Calculations on the (311) facet of Pr4MgNi in F-43m (ISPIN = 1) with r²SCAN yield a surface energy of 0.96 J/m^2.
With r²SCAN, we obtain for the (10-11) facet of LuTa2B6 in R-3m a surface energy of 2.44 J/m^2.
With r²SCAN, we obtain for the (10-11) surface of BaSnN2 in R-3m a surface energy of 0.40 J/m^2.
Calculations on the (110) facet of Ba2Sc2O5 in Pbam with r²SCAN yield a surface energy of 0.83 J/m^2.
With r²SCAN, we obtain for the (120) facet of Sc5Pd9ZnSn4 in I-4 a surface energy of 1.25 J/m^2.
Calculations on the (100) surface of ZnAu2SnS4 in I-4 with r²SCAN+rVV10 (remark: perhaps lowered by a distortion) yield a surface energy of 0.38 J/m^2.
Calculations on the (11-20) facet of gruzdevite (Cu6Hg3Sb4S12) with r²SCAN yield a surface energy of 0.36 J/m^2.
With r²SCAN, we obtain for the (001) facet of KBa24Sb6I29 in C2/m (remark: perhaps lowered by a distortion) a surface energy of 0.08 J/m^2.
Calculations on the (10-12) facet of Re2C in P63/mmc with r²SCAN yield a surface energy of 3.99 J/m^2.
With r²SCAN+rVV10, we obtain for the (001) facet of GdAg11GaAs3Se16 in Cm (remark: may be polar) a surface energy of 0.30 J/m^2.
With r²SCAN, we obtain for the (310) facet of Mg2NiIr5B2 in P4/mbm a surface energy of 2.35 J/m^2.
With r²SCAN, we obtain for the (10-11) facet of Ba2BiNbO6 in R-3 a surface energy of 0.61 J/m^2.
Calculations on the (100) surface of MgCuZn in Imma with r²SCAN yield a surface energy of 1.44 J/m^2.
With r²SCAN+rVV10, we obtain for the (2-1-12) facet of K2Sc6Te9 in P-31m a surface energy of 0.43 J/m^2.
With r²SCAN, we obtain for the (111) facet of Ba5Pt2Ga2O5 in P4/nmm a surface energy of 0.53 J/m^2.
With r²SCAN, we obtain for the (141) facet of Ca2ScGaO5 in Pnma a surface energy of 1.40 J/m^2.
With r²SCAN, we obtain for the (01-15) facet of Cu2Ge2Te3 in R-3m a surface energy of 0.20 J/m^2.
Calculations on the (11-26) surface of BHS in R3m with r²SCAN+rVV10 yield a surface energy of 0.44 J/m^2.
Calculations on the (111) surface of Nd4Cu3Sb8 in P-42m with r²SCAN yield a surface energy of 0.79 J/m^2.
Calculations on the (111) facet of Na4Al3HSi3O12 in P-43n with r²SCAN yield a surface energy of 1.12 J/m^2.
Calculations on the (110) facet of CaCdBe2F8 in I-4m2 with r²SCAN yield a surface energy of 0.59 J/m^2.
With r²SCAN, we obtain for the (201) facet of Fe2Pd5Pt2 in C2/m a surface energy of 1.58 J/m^2.
Calculations on the (111) facet of BeV2O4 in P21/c with r²SCAN+U yield a surface energy of 1.57 J/m^2.
Calculations on the (111) facet of Y11AgNb3ReO28 in P1 with r²SCAN (remark: may be polar) yield a surface energy of 1.06 J/m^2.
Calculations on the (0001) facet of ScIn2GaO6 in R3 with r²SCAN yield a surface energy of 1.31 J/m^2.
Calculations on the (312) facet of SrCa2Be2ZnSi3 in Cmcm with LDA yield a surface energy of 1.16 J/m^2.
With r²SCAN, we obtain for the (001) facet of In36GaBi35O in Cm a surface energy of 0.15 J/m^2.
Calculations on the (112) surface of Mg4Ga2N in I41/amd with r²SCAN yield a surface energy of 1.09 J/m^2.
With r²SCAN, we obtain for the (101) facet of Cu15TaNb4S20 in P-42m a surface energy of 0.56 J/m^2.
Calculations on the (010) surface of Pt8Al in Cmmm with r²SCAN yield a surface energy of 1.89 J/m^2.
With r²SCAN+U, we obtain for the (50-1) facet of CuMg4O5 in P21/m a surface energy of 0.90 J/m^2.
Calculations on the (11-23) surface of NaHgAs7O18 in R3m with r²SCAN+rVV10 yield a surface energy of 0.89 J/m^2.